## AlVO4 (Cmcm), on the lattice of ScVO4
PBEsol+U results
calculated band gap: 2.9 eV

## Mg1 Zr3 (I4/mmm)
BEEF-vdW results
calculated band gap: 0.0 eV

## N2 Sr1 Zr1 (P4/nmm)
PBEsol results
calculated band gap: 1.2 eV

## Ba1 Rh2 Sn1 (R-3m), +1.5% uniaxial strain along [0001]
HSE12s results
calculated band gap: 0.0 eV